DFT results

According to r²SCAN, Y4PtSe2S (space group P2/m) has an a-axis lattice constant of 7.088 angstrom, a lattice parameter b of 3.984 angstrom and a cell length c of 7.128 angstrom. According to HSE06, the Sr_{Ca} defect in β-CaB2H8 (space group P4_2/m, No. 84) (substitution level 1/4) has a calculated largest gap near EF of 6.686 eV and a calculated gap between the highest occupied and lowest unoccupied levels of 6.686 eV. At the HSE06 level, the Ge_{Ga} defect (site 2 of 2) in ordered In0.4Ga0.6Sb (space group F222, No. 22) (substitution level 1/9) shows a calculated gap between the highest occupied and lowest unoccupied levels of 0.000 eV. At the HSE06 level, a (001) slab of LuVO4 (lutetium vanadate) (space group P2/c, No. 13) (7.6 Å thick layer) shows a calculated bandgap energy of 4.0 eV. As measured, bulk LuVO4 (I41/amd) has a band gap of 3.8 eV (single crystal). At the r²SCAN level, a (010)-oriented Ti2Pd3 surface (space group Cmcm, No. 63) (9.4 Å thick layer) (remark: doubtful) shows a workfunction of 4.4 eV. At the PBEsol+DMFT level, a (100)-oriented VPd surface (space group Pnma, No. 62) (4.6 Å thick layer) shows a calculated bandgap energy of 0.0 eV. According to r²SCAN+D3(BJ)-ATM, RbLiCdS2 (space group C2/m, No. 12) has a harmonic average of the effective mass of holes over crystal directions of 0.895 m_0. According to HSE06, TiSn3S8 (space group C2/m, No. 12) has a calculated largest gap near EF of 0.841 eV and a calculated gap between the highest occupied and lowest unoccupied levels of 0.841 eV. At the r²SCANh level, ordered W0.75Mo0.25Se2 (space group P-6m2, No. 187) shows a calculated largest gap near EF of 1.534 eV and a calculated gap between the highest occupied and lowest unoccupied levels of 1.534 eV. According to HSEsol, a (110)-oriented film of Ba5Mg4Ga (around 9 Å thick, {110} surface in the parent cubic setting, substitutional Sn on the outermost Ga sites) has a workfunction of 2.6 eV. According to PBEsol, W substituting for V in HfV6Ge6 (space group P6/mmm) (1 in 18) (remark: doubtful) has a substitutional energy of 1.0 eV. According to M06-SX, V substituting for Si in AlSiCN (space group P3m1) (1 in 18) (remark: doubtful) has a calculated largest gap near EF of 1.618 eV.